1. La2FeN3 in No. 71, neutral N vacancy, N-rich growth conditions: r²SCAN+rVV10 formation energy 1.0 eV
2. thortveitite-type indium germanate, neutral O vacancy, O-rich growth conditions: HSE06 formation energy 3.1 eV